Calculated properties

1. low-density a-InGaZnO₄ model with ρ = 5.53 g·cm⁻³, In atom (bonded to 5 O; 3.77 Å from the defect) at interstitial H (charge -1; as a hydroxyl; nearest metals Ga at 2.4 Å, In at 2.6 Å, In at 2.8 Å, Ga at 2.8 Å and In at 2.8 Å): DFT-r2SCAN (remark: such values missed their lab check, which had only other elements; a learned potential made the glass; the structure isn't a minimum in HSE06; metals trap two of the electrons, and in HSE06 such forms are almost never as stable as charge +1; includes a lasting rearrangement of the glass) C_Q (e²qQ/h) of ¹¹⁵In -296 MHz, quadrupole asymmetry parameter η 0.85
2. low-density amorphous SiO₂, one NH3 molecule, at the bottleneck of one simulation cell, within a ring of 8 Si and 8 O, centered 2.74 Å from the nearest atom of the unperturbed glass, shortest contact H···O 2.21 Å: PBE0-D3(BJ) on r2SCAN+rVV10 geometries (remark: not checked against measurements; the glass is a bond-switching model; the top is approximate, as no saddle converged) permeation barrier (highest point on the lowest-barrier path through the glass, relative to the free gas) -0.14 eV, E_a for diffusion (highest transition state on the easiest route through the glass vs. the most stable site) 0.55 eV
3. step in which adsorbed CH₃NC(CH₂)O and adsorbed O react to give adsorbed CH₃NC(CH)O and adsorbed OH on Ru(101̄1): rev-vdW-DF2 TS C···H distance (bond cleavage) 1.45 Å, H-O separation at the saddle point for the nascent bond 1.29 Å, magnitude of the TS imaginary frequency with the slab atoms held fixed 1487 cm-1, q_Bader(ads) at the TS -1.39 e, ΔE_ZPE‡ for the forward reaction -0.14 eV
4. amorphous mixed oxide of indium, gallium and zinc in the atomic proportions 5:1:3, O vacancy holding one H (charge -1; with two electrons trapped on metals): DFT-r2SCAN (remark: not checked against measurements; a learned potential made the glass; without the cell's charged background, about 0.2 eV higher per unit of positive charge; with the core hole its sign may differ; most sites may ionize in a larger cell; most sites are probably less stable than at charge +1) initial-state O 1s BE shift (avg. over O within 4 Å of the defect vs. same atoms without it, avg. of 6 sites) -0.12 eV, ΔBE(O 1s) (initial state, with defect minus without for the same atoms, mean over O at r ≤ 4 Å from the defect, min over 6 sites) -0.18 eV, initial-state O 1s ⟨E_B(with defect) − E_B(without defect)⟩ over the same O atoms within 4 Å of the defect (maximum of 6 sites) -0.05 eV
5. atomic I adlayer on the Sc/Si-terminated ScSi(010) surface (c < a < b), 1.16 nm² of surface per periodic cell: RPBE//rev-vdW-DF2 (remark: not checked against measurements; the program warned about an electronic state) E_form per adsorbate (mean, 6.0 nm⁻², I2(g) reference) -1.82 eV, E_form per adsorbate (mean, 6.9 nm⁻², I2(g) reference) -1.67 eV
6. amorphous In2O3, In atom (bonded to 5 O; 3.10 Å from the defect) at interstitial H (charge -1; as a hydroxyl; nearest metals In at 2.6 Å, In at 2.7 Å, In at 2.8 Å, In at 2.8 Å and In at 3.1 Å): DFT-r2SCAN (remark: not checked against measurements; a learned potential made the glass; it may ionize in a larger cell; metals trap two of the electrons, and in HSE06 such forms are almost never as stable as charge +1; includes a lasting rearrangement of the glass; without the cell's charged background, about 0.2 eV higher per unit of positive charge; with the core hole its sign may differ) initial-state In 1s core-level binding energy shift relative to the In average in the defect-free film 0.16 eV, initial-state contribution to the In 1s binding energy shift, referenced to the same atom with no defect present -0.13 eV
7. HfF₄/hydroxylated anatase TiO₂(001), terminal OH density 4.7 nm⁻², intact molecule, surface coverage 0.78 nm^-2: rev-vdW-DF2//r2SCAN+rVV10 (remark: not checked against measurements; the real surface's reconstruction is left out) adsorbate binding energy E_b (more negative = stronger binding) -1.62 eV
8. amorphous mixed oxide of indium, gallium and zinc in the atomic proportions 2:3:1, In atom (bonded to 5 O; 3.95 Å from the defect) at interstitial H (charge +1; as a hydroxyl; nearest metals Ga at 2.4 Å, In at 2.6 Å, In at 2.9 Å, Zn at 3.0 Å and Ga at 3.1 Å): HSE06 on r2SCAN geometries (remark: such values missed their lab check, which had only other elements; a learned potential made the glass; includes a lasting rearrangement of the glass; the sign means little, as η is near 1) C_Q (e²qQ/h) of ¹¹⁵In -222 MHz
9. w-Al₀.₇₅Sc₀.₂₅N with 12.5% Zr and 4.17% compensating vacancies on the cation sublattice, zero external stress, single Al₂₈Sc₁₂Zr₆N₄₈ SQS cell, lowest-lying free (unconstrained) switching path found, 48-f.u. cell: DFT-r2SCAN (remark: not checked against measurements) activation barrier for ferroelectric switching 41.5 meV per formula unit
10. amorphous SiOCN (hydrogen content 11 at.%, cell composition Si₄₀O₄₀N₁₈C₁₀H₁₄), reaction Si-C + H2O → Si-OH + H-C of one molecule with one Si-C bond, at one 1.88 Å bond picked as typical, with the attacked Si bonded to 2 O, 1 N and 1 C, and the leaving C to 4 Si at angles of 105°, 111° and 122° to the bond: r2SCAN+rVV10 (remark: this method missed its lab check on reaction energies; the glass is a bond-switching model; other bonds change too) Δ_rE relative to the infinitely separated molecule and glass, negative if exoergic -0.24 eV
11. La_Zr defect in a TiN(111)/orthorhombic Hf₀.₅Zr₀.₅O₂/TiN(111) capacitor, interface 1, 2.5 Å from the electrode's outer plane, site bound to 6 O, 6.3×10¹³ /cm²: DFT-r2SCAN (remark: one site in one model; far spins add noise; not checked against measurements) energy to form the defect with electrons exchanged at the electrode Fermi level and atoms with dhcp lanthanum and hcp zirconium -0.83 eV
12. isolated neutral Cu–Ru atom pair, lowest state found, V(r)/(Z_1Z_2e²/4πε_0r): scalar-relativistic r2SCAN (remark: not checked against measurements) screening function χ at an internuclear separation of 0.3 Å 0.133, screening function χ at an internuclear separation of 0.35 Å 0.104, screening function χ at an internuclear separation of 0.4 Å 0.0822, screening function χ at an internuclear separation of 0.45 Å 0.0661, screening function χ at an internuclear separation of 0.5 Å 0.0540, screening function χ at an internuclear separation of 0.6 Å 0.0341
13. tantalum disilicide (TaSi₂) (P6₂22), F at a vacancy trap on the Si sublattice, F with 1 Si and 1 Ta neighbors: DFT-r2SCAN (remark: not checked against measurements) binding energy of interstitial fluorine to the vacancy excluding ZPE (positive for attraction) 2.76 eV, vacancy trapping energy of interstitial fluorine with zero-point correction (positive when trapping is favorable) 2.78 eV
14. O-deficient site (V_O) with 2 H added, close to the a-SiO₂/a-InGaZnO₄ interface, in the amorphous SiO₂, 0.3 Å away from interface 1: DFT-r2SCAN (remark: one site in one model; a nearby site is lower; a lower state of another sort isn't counted; the passivant doesn't stay bonded at the defect; its depth differs with its charge; not checked against measurements) binding energy relative to 2 separated H interstitials 4.1 Å deep in amorphous SiO₂ (positive for binding), with the Fermi level at the a-InGaZnO₄ VBM 0.34 eV
15. polar orthorhombic (Pca21) ZrO2 with Ba on 6.25% of the cation sites and W on 6.25% of the cation sites, stress-free, one quasi-random Zr28Ba2W2O64 cell: DFT (LDA) (remark: not checked against measurements) unit-cell edge length a 5.235 Å, lattice constant b 5.070 Å, c lattice parameter 5.085 Å
16. interstitial H near the interface of amorphous Al2O3 on β-Ga2O3(-201), 5.3 Å from interface 1 in a-Al₂O₃, bonded to 1 O for q = +1 and to 2 Al for q = -1: DFT-HSE06 (remark: one site in one model) net spin magnetic moment in charge state -1 0.00 μ_B, nearest-neighbor distance of the H atom, to Al, charge state -1 1.734 Å, IAO charge on the hydrogen atom (q = -1) -0.28 e
17. amorphous mixed oxide of indium, gallium and zinc in the atomic proportions 2:2:1, O atom (neighbours In at 2.12 Å (which has 5 O), In at 2.15 Å (5 O), In at 2.27 Å (6 O), In at 2.40 Å (5 O); 2.55 Å from the defect) at interstitial H (charge -1; as H on metal; nearest metals In at 1.9 Å, In at 2.0 Å, In at 2.8 Å, In at 3.1 Å and In at 3.4 Å): DFT-r2SCAN (remark: such values missed their lab check; a learned potential made the glass; usually not the lowest form at this charge) ¹⁷O quadrupolar coupling constant C_Q 2.32 MHz, quadrupole asymmetry parameter η 0.76
18. copper (Cu) (Fm3̄m), freestanding [100]-oriented nanowire, 0.92 nm in diameter,, 21 atoms in one repeat length: RPBE on rescaled r2SCAN geometries Fermi-level DOS per atom 0.363 states/(eV atom)
19. hydroxylated monoclinic ZrO₂ (1̄11) facet with 4.5 μ-OH groups per nm², N atom (in C6H18N3Zr; bonded to 2 C and Zr, and to Zr of the surface; one of 2 alike) of the adsorbed product of the step O-H* + Zr(NMe2)4 → O-Zr(NMe2)3* + HNMe2, surface coverage 0.75 nm⁻²: PBEsol ΔSCF on r2SCAN+rVV10 geometries (remark: not checked against measurements; the product may have lower forms) ΔE_b(N 1s) vs. gas-phase Zr[N(CH3)2]4 (N bonded to 2 C and Zr) -0.24 eV
20. an extra Na atom in amorphous TeO2, Fermi level at mid-gap: DD-PBE0 on r2SCAN geometries (remark: not checked against measurements; a learned potential made the glass) energetically favoured charge state 1 e
21. an O vacancy with 2 La in place of 2 Hf beside it near the interface of monoclinic HfO2(001) on amorphous SiO2, 0.7 Å into the monoclinic HfO2 from interface 1: DFT-HSE06 (remark: one site in one model; this method missed its lab check) Fermi contact coupling of 139La at the atom carrying the most spin, charge state -1 631.2 MHz
22. Pt(111) (clean surface), reaction Hf(NMe2)4 → Hf(NMe2)3* + NMe2* (Hf(NMe2)4 = tetrakis(dimethylamido)hafnium) at a full inhibitor layer of acetylacetone (enol) (bound by Hacac → C5H7O2* + ½ H2; 2.4 per nm²), 10 Pa gas pressure, 1.67 nm² cell: transition-state theory on optB88-vdW//r2SCAN+rVV10 (remark: not checked against measurements; from a constrained structure, not a true saddle; other bonds change too; the inhibitors move aside, over an unknown barrier; with estimated vibrations) decadic logarithm of the rate coefficient in s⁻¹ for reaction out of the adsorbed state at 250 °C -4.3
23. the reaction Rh(C2H4)2Cp(g) + 9 HCOOH(g) → Rh(s) + 18 CO(g) + 31/2 H2(g): RPBE//rev-vdW-DF2 (remark: this method missed its lab check, putting depositions too far uphill) electronic reaction energy ΔE_r 18.35 eV, free energy of reaction, ΔG_r, at 200 °C and a partial pressure of 1 bar for each gas -0.99 eV, free energy of reaction, ΔG_r, at 300 °C and a partial pressure of 1 bar for each gas -4.20 eV, free energy of reaction, ΔG_r, at 400 °C and a partial pressure of 1 bar for each gas -7.43 eV
24. PF₃ adlayer on the Si-terminated NiSi₂ (111) facet, 1.15 nm² of surface per periodic cell: rev-vdW-DF2 (remark: not checked against measurements; at best metastable in rev-vdW-DF2) average adsorption energy per adsorbate at a coverage of 0.9 nm⁻² (negative if bound) -0.01 eV